DFT results

1. second intermediate in the aqueous cleavage of the B-N bond of B(NH2)2-NHB(NH2)2 (a cluster model of boron nitride) by F⁻, 3 further explicit waters, etchant at 1 mol/L, associative path; at this point: adduct: ωB97M-V/SMD//B3LYP-D4 B-N WBO (bond to leaving group) 0.63, IAO charge on the central B atom 0.83 e, IAO charge on the leaving N -0.72 e, Wiberg bond index of the newly formed B–F bond 0.66